Within HSE06 hybrid DFT, the point defect Al_Si in hexagonal Ti₅Si₃ (substitution level 1/18) is found to have a substitution energy of 1.5 eV.
Within PET-OMat-S (machine-learned potential), Sn substituting for Pd in 1T-PdSe2 [P-3m1] (1 in 9) (remark: doubtful: it includes the strain energy of another functional's geometry) is found to have a substitution energy of 0.1 eV.